First-principles data

We ran r2SCAN-D4/SMD//B3LYP-D4 on the aqueous cleavage of the Si-P bond of SiH2(OH)-PH2 (a cluster model of phosphorus-doped silicon) by water (helped by H3PO4) (3 further explicit waters, etchant at 1 mol/L, associative path) (remark: this method missed its lab check; in ωB97M-V/SMD it lies below a neighboring minimum, so is no barrier from that side) and found that its free-energy change from the separated reactants to the third transition state at 25 °C (breaking of the Si-P bond and transfer of 4 H) is 29.0 kJ mol⁻¹.
When the SiF3-NHSiF3 + HF reaction in water (Si–N bond breaking, silicon nitride cluster model) (3 additional explicit H₂O, etchant at 1 mol L⁻¹, associative reaction path) is calculated with LC-ωPBE-D3(BJ)/SMD//B3LYP-D4 (remark: this method missed its lab check; in ωB97M-V/SMD it lies below a neighboring minimum, so is no barrier from that side), the ΔG‡ for H transfer via TS3 measured from the separated reactants at 25 °C is 1.8 kJ mol⁻¹.
When the aqueous cleavage of the Si-Si bond of SiH2(OH)-SiH3 (a cluster model of silicon) by F⁻ with NH4⁺ (3 further explicit waters, etchant at 1 mol/L, its parts already together, associative path) is calculated with ωB97M-V/C-PCM//B3LYP-D4 (remark: this method missed its lab check; in ωB97M-V/SMD it lies below a neighboring minimum, so is no barrier from that side), the ΔG‡ for H transfer via TS3 measured from the separated reactants at 25 °C is 37.5 kJ mol⁻¹.
When the acetic acid attack in water that cleaves the Ti–O bond of a Ti(OH)3-OTi(OH)3 cluster used to model TiO2 (3 additional explicit H₂O, etchant at 1 mol L⁻¹, path starting with binding of the new group at the metal center) is calculated with ωB97M-V/SMD//B3LYP-D4 (remark: this method missed its lab check; no saddle was found, so a constrained structure stands in for it; includes the metal's uptake of water; the metal may hold too few waters; forms with a further bridge, which can be much lower, were left out), the ΔG(separated reactants → Ti-O cleavage TS3) at 25 °C is 19.3 kJ mol⁻¹.